Computed values

At the PBEsol on HSE06 geometries level, a defect pair of a nitrogen substitutional on oxygen and a hydrogen interstitial defect in m-O2Zr (charge -1, spin 1/2, on the O site with 3 Zr at a mean 2.09 Å, about C1 symmetry, nucleus: Zr with 7 O at 2.03 to 2.28 Å, 3.35 Å from the atom with the most spin) (remark: hardly checked against measurements for such a metal; this charge is never the stable one; the orbital term is left out, and may be large; the isotropic part lacks core polarization) shows a Zr-91 spin-dipolar hyperfine constant A_dip (A∥ = A_iso + 2A_dip) of -1.90 MHz.
According to PBEsol on HSE06 geometries, a vacant hafnium site in ordered Hf0.5Zr0.5O2 in Pc (polar orthorhombic phase, Hf and Zr in alternate (001) planes, charge -1, spin 1/2, about C1 symmetry, nucleus: Zr with 7 O at 1.98 to 2.29 Å, 4.63 Å from the atom with the most spin) (remark: the state is in doubt; the isotropic part lacks core polarization) has a Zr-91 spin-dipolar hyperfine constant A_dip (A∥ = A_iso + 2A_dip) of -1.27 MHz.